Calculated properties

the gas-phase abstraction SnCl2 + SiCl3 → SnCl + SiCl4 was studied in ωB97X-D3(BJ), where its Hirshfeld charge on the Sn in the first product equals 0.26 e, its Si-Cl distance (new bond in the second product) equals 2.02 Å, its Si-Cl Mayer bond order (new bond in the second product) equals 1.25 and its Hirshfeld charge on the Si in the second product equals 0.34 e.